clean AlN(10-10) surface, ordered monolayer of the amine C4H11N (R-NH2 → RNH2*, R = butyl) by BEEF-vdW on rev-vdW-DF2 geometries (remark: not checked against measurements; a small difference, which magnifies errors; at one density or more, protons moved, so the layer isn't quite the equation's product) -> ΔE_rxn per additional molecule for a coverage change from 2.59 to 3.24 nm⁻² (exothermic if negative) -2.4 eV, ΔE_rxn per additional molecule for a coverage change from 3.24 to 4.32 nm⁻² (exothermic if negative) -2.3 eV